Calculated properties

r2SCAN+rVV10 predicts that CsLaGeSe$_4$ (P2$_1$, #4) has a mean Bader effective charge Q$_B$ of Cs of 0.82 e, a mean Bader effective charge Q$_B$ of La of 1.88 e, a mean Bader effective charge Q$_B$ of Ge of 1.00 e and a mean Bader effective charge Q$_B$ of Se of -0.92 e.